Calculated properties

## amorphous Co53B26Fe21
r2SCAN results
remark: a learned potential made the glass
harmonic heat capacity (100 K): 0.224 J/(g K)
harmonic heat capacity (150 K): 0.326 J/(g K)
harmonic heat capacity (200 K): 0.391 J/(g K)
harmonic heat capacity (250 K): 0.432 J/(g K)
harmonic heat capacity (300 K): 0.460 J/(g K)
harmonic heat capacity (400 K): 0.493 J/(g K)